First-principles data

Sc<sub>3</sub>NiC<sub>4</sub> [Immm], substitutional Ti on the Sc site (8-fold site), 1/12 substitution; PBEsol; density of states within about 0.4 eV of the Fermi level 0.321 states/eV per atom
Cu<sub>6</sub>SnO<sub>8</sub> [Fm-3m], neutral Sn interstitial, 30-atom simulation cell; r2SCAN+SOC; density of states within about 0.4 eV of the Fermi level 0.468 states/eV per atom
Sr<sub>2</sub>Au<sub>4</sub>Ge<sub>3</sub>As [C222]; HISS; density of states within about 0.4 eV of the Fermi level 0.306 states/eV per atom
GaB<sub>5</sub>P<sub>6</sub> [P3m1], substitutional O on the P site (site 2 of 6), 16.7% O-doped; SCAN; density of states within about 0.4 eV of the Fermi level 0.123 states/eV per atom
Ba<sub>2</sub>PtSi [R3m], neutral Pt-on-Si antisite defect, 28-atom simulation cell; HSE06; density of states within about 0.4 eV of the Fermi level 0.655 states/eV per atom
TiTa<sub>3</sub>W<sub>2</sub>N<sub>6</sub> [P3m1], substitutional P on the N site (site 4 of 6), 5.56% P-doped; PBEsol; density of states within about 0.4 eV of the Fermi level 0.358 states/eV per atom; spin polarisation near the Fermi level -1.12 %; net spin moment of the cell 0.211 μB; largest spin moment on one atom 0.031 μB
ordered IrRhZnAl<sub>0.25</sub>In<sub>0.75</sub> [P-43m]; r2SCAN+SOC (remark: doubtful); density of states within about 0.4 eV of the Fermi level 0.319 states/eV per atom
ordered PtS<sub>0.5</sub>Se<sub>0.75</sub>Te<sub>0.75</sub> [Pm]; HISS; density of states within about 0.4 eV of the Fermi level 0.166 states/eV per atom
Co<sub>2</sub>HfSi<sub>2</sub> [I4/mmm], substitutional La on the Hf site, 1/5 substitution; MS-B86bl; density of states within about 0.4 eV of the Fermi level 0.491 states/eV per atom
SrPdAg4 [F-43m], La substituting for Sr, 1 in 4; rVV10 (remark: doubtful: the average over energy may be far from the value at the Fermi level itself, and can even change the other way); density of states within about 0.4 eV of the Fermi level 0.346 states/eV per atom
W<sub>2</sub>B [I4/mcm], substitutional O on the B site, 25% O-doped; r2SCAN+SOC; density of states within about 0.4 eV of the Fermi level 0.477 states/eV per atom
Pd<sub>3</sub>Sb<sub>2</sub>S<sub>2</sub> [I2<sub>1</sub>3], neutral B at an interstitial site, 28-atom simulation cell; HSE06 (remark: doubtful: the cells may differ in a second way, such as a distortion that only some of them made, so their differences needn't come from the stated change); density of states within about 0.4 eV of the Fermi level 0.266 states/eV per atom
C15 ScAl<sub>2</sub>, substitutional Hf on the Sc site, 1/8 substitution; r2SCAN; density of states within about 0.4 eV of the Fermi level 0.478 states/eV per atom
Cr3Ru [P4/mmm]; r2SCAN (remark: doubtful); density of states within about 0.4 eV of the Fermi level 0.728 states/eV per atom; spin polarisation near the Fermi level 48.71 %; largest spin moment on one atom 1.859 μB
Ba<sub>2</sub>Ni<sub>2</sub>As<sub>2</sub>N [P-1]; r2SCAN; density of states within about 0.4 eV of the Fermi level 0.584 states/eV per atom
V<sub>3</sub>W<sub>5</sub> [Im-3m], substitutional Sn on the vanadium site, 1/12 substitution; r2SCAN+SOC; density of states within about 0.4 eV of the Fermi level 0.641 states/eV per atom